[r2SCAN] orthorhombic lanthanum scandium tantalum oxide (La₂ScTaO₇) in Imma: ΔE_f = -3.67 eV atom⁻¹
[r²SCAN+rVV10] orthorhombic ordered In₂Se₀.₅S₂.₅ in Pmmn: ΔE_f = -0.69 eV atom⁻¹
[r²SCAN+U+rVV10] KCaMnCl5 in C2/c: ΔE_f = -2.17 eV atom⁻¹
[r²SCAN+U] orthorhombic barium iron indium oxide (Ba₂FeInO₅) in Imma: ΔE_f = -2.42 eV atom⁻¹
[r²SCAN+rVV10] hexagonal potassium gold telluride (KAuTe) in P6₃/mmc: ΔE_f = -0.73 eV atom⁻¹
[r²SCAN+rVV10] rhombohedral hafnium tin oxide (HfSnO₃) in R3̄: ΔE_f = -2.75 eV atom⁻¹
[r2SCAN] orthorhombic zinc diphosphide (ZnP₂) in Pna2₁: ΔE_f = -0.33 eV atom⁻¹ [experimental value: ZnP2 (phase not stated): formation enthalpy -101.7 kJ/mol (298 K)]
[r2SCAN] trigonal palladium iridium fluoride (PdIr₂F₉) in P321: ΔE_f = -1.52 eV atom⁻¹
[r2SCAN] monoclinic Ca₃SnSi₂O₉ in P2₁/c: ΔE_f = -3.03 eV atom⁻¹
[r2SCAN] AlOF in Pnma: ΔE_f = -3.52 eV atom⁻¹
[r2SCAN] hexagonal dysprosium hydroxide: ΔE_f = -2.13 eV atom⁻¹
[r2SCAN] Sr7CaRh2O12 in R32: ΔE_f = -2.55 eV atom⁻¹
[r2SCAN] monoclinic ordered Mg₀.₁₂₅Zn₀.₈₇₅O in Cm: ΔE_f = -1.79 eV atom⁻¹
[r²SCAN+U] Ba5Y8Mn4O21 in I4/m: ΔE_f = -3.28 eV atom⁻¹
[r2SCAN] tetragonal strontium technetium oxide (Sr₂TcO₄) in I4/mmm: ΔE_f = -2.62 eV atom⁻¹
[r2SCAN] orthorhombic ordered Hf₀.₂₅Ti₀.₇₅N in Cmmm: ΔE_f = -1.91 eV atom⁻¹